Computed values

crystal & case & functional & wavenumber below which vibrational modes carry 50% of the heat current [cm-1] & wavenumber below which vibrational modes carry 90% of the heat current [cm-1] \\
\hline
β-gallium oxide hydroxide & temperature: 300 K & r2SCAN & 97 & 266 \\